Computed values

crystal  case  theory  remark  ¹⁷O quadrupole coupling C_Q (eQV_zz/h) [MHz]
amorphous InGaZnO4 of low density (5.53 g/cm³)  O atom (bonded to 2 In and 1 Zn at 1.96 to 2.07 Å), defect-free, quenched sample 8  HSE06 on r²SCAN geometries  such values missed their lab check; a learned potential made the glass  5.36